Ag2ZnO2 [P41212] | DFT-r2SCAN | incompressibility: 106 GPa
CrSi12As6 [R-3] | DFT-r2SCAN | incompressibility: 48 GPa
α-Zn3(PO4)2 [No. 15] | DFT-PBEsol | incompressibility: 42 GPa
TlSbO2 [C2/c] | r2SCAN+rVV10 | incompressibility: 28 GPa
hexagonal Mg2TiVWN5 [No. 186] | DFT-r2SCAN | incompressibility: 249 GPa
cubic Ni4Al3Ge [No. 229] | DFT-r2SCAN | incompressibility: 180 GPa
Ag2In4Se7 [C2] | r2SCAN+rVV10 | incompressibility: 38 GPa
hexagonal RuAl6Ge2 [No. 189] | DFT-r2SCAN | incompressibility: 96 GPa
monoclinic Ti2GeSi3 [No. 5] | DFT-r2SCAN | incompressibility: 141 GPa
rhombohedral GeV(BO3)2 [No. 148] | r2SCAN+U | incompressibility: 180 GPa
tetragonal Hf3C2N [No. 139] | DFT-r2SCAN | incompressibility: 259 GPa
trigonal Li18ZnNi3Mn4(CO3)8F18 [No. 143] | DFT-r2SCAN | incompressibility: 96 GPa
InTaSe2 [P-6m2] | DFT-r2SCAN | incompressibility: 49 GPa
monoclinic LiLu2AgMg8S12 [No. 5] | DFT-r2SCAN | incompressibility: 74 GPa
orthorhombic ZnSe [No. 38] | r2SCAN+rVV10 | incompressibility: 55 GPa [experiment: ZnSe (zincblende, F-43m): bulk modulus = 60 GPa]
hexagonal Ta2AuC [No. 194] | DFT-r2SCAN | incompressibility: 232 GPa